Ca center in GaN / VASP (PBE+U) / level position in the gap, Et − E_VBM 0.6873 eV / log₁₀ of the hole capture coefficient Cp -5.40 cm³/s / T_peak (DLTS) 289 K / EPL 2.15 eV